Q: What does LDA on r2SCAN+rVV10 geometries give for an m-HfO2 (011) slab in vacuum (P21/c, 8 cation layers) (HCl adsorbed on both faces, 1 per 37 Å² on each) (remark: not checked against measurements; sensitive to the arrangement of H)?
A: The vacuum-level difference ΔE_vac between the two sides (absolute value) is 0.00 eV.